DFT results

hydroxylated anatase TiO2(001) slab with 4.7 terminally bound OH per nm² of surface, Ti atom (in Cl2HOTi; bonded to O and 2 Cl, and to 2 O of the surface) of the adsorbed product of the step O-TiCl3* + H2O → O-TiCl2(OH)* + HCl (earlier: TiCl4 binds at O-H and loses Cl as HCl), coverage 0.78 per nm² by HSE06 ΔSCF on r²SCAN+rVV10 geometries (remark: not checked against measurements; the real surface's full reconstruction is left out; the product may have lower forms; less sure for a transition metal in a compound) → core-level Ti 2p3/2 binding-energy shift (relative to Ti bonded to 4 Cl in gaseous TiCl4) -1.48 eV